Simulation summary

formula & symmetry & system & theory & remark & result \\
\hline
rock-salt TaC & Fm-3m & P on Ta's site & PBEsol & not checked against measurements & isotropic principal value of the elastic dipole (positive if it expands the crystal) -6.9 eV \\
zinc-blende ZnS & F-43m & interstitial Co, in the lowest form on its migration path & PBEsol & not checked against measurements & isotropic principal value of the elastic dipole (positive if it expands the crystal) (charge +1, Fermi level at the valence band top) 3.4 eV \\
cubic BAs & F-43m, cubic & copper substitutional on boron, global-minimum configuration found for each charge state & r²SCAN & not checked against measurements & isotropic principal value of the elastic dipole (positive if it expands the crystal) (charge -2, Fermi level at the valence band top) 9.9 eV \\
zincblende indium monophosphide & - & Hg$_{\mathrm{In}}$, in its lowest form at each charge & HSE06 & - & isotropic principal value of the elastic dipole (positive if it expands the crystal) (charge -1, Fermi level at the valence band top) -0.3 eV \\
bcc Fe & Im-3m & W on Fe's site & RPBE & this method missed its lab check & isotropic principal value of the elastic dipole (positive if it expands the crystal) 7.1 eV \\
ZB gallium monoarsenide & - & Y$_{\mathrm{Ga}}$, in its lowest form at each charge & HSE06 & - & isotropic principal value of the elastic dipole (positive if it expands the crystal) (charge 0) 9.4 eV \\
B3 aluminium arsenide & - & Ca$_{\mathrm{i}}$, in the lowest form on its migration path & HSE06 & not checked against measurements & isotropic principal value of the elastic dipole (positive if it expands the crystal) (charge +2, Fermi level at the valence band top) 10.7 eV \\
cubic zinc monoselenide & - & V$_{\mathrm{Zn}}$, in its lowest form at each charge & DD-r²SCAN & not checked against measurements & isotropic principal value of the elastic dipole (positive if it expands the crystal) (charge -2, Fermi level at the valence band top) -5.0 eV \\